Computed values

crystal  symmetry  theory  magnetisation [T]
Fr2KGdF6  P-1  r2SCAN  0.37